DFT results

formula, symmetry, method, formation energy [eV/atom], experiment
Cu3ScS3, P63/mmc, HSE06, -0.90, -
Y2EuO4, Cmcm, r2SCAN, -3.59, -
LiV4C4, I4/m, r2SCAN, -0.51, -
PdNi2I6, P-31m, r²SCAN+rVV10, -0.28, -
Ca2CoFeO6, R-3, r²SCAN+U, -2.04, -
AuAgS, Fddd, r²SCAN+rVV10, -0.08, -
AgCuS, Pnma, r2SCAN, -0.11, -
LaTe, Pm-3m, PBE, -1.46, "LaTe (Fm-3m): formation enthalpy -279.2 kJ/mol (298 K, Knudsen effusion mass spectrometry)"
TlMnTe2, C2/m, r2SCAN, -0.42, -
AuLuTe2, Pna21, r²SCAN+rVV10, -0.95, -
HgAgTlTe2, Cmc21, r²SCAN+rVV10, -0.18, -
Cs2Co2O5, Cmc21, r²SCAN+U, -1.22, -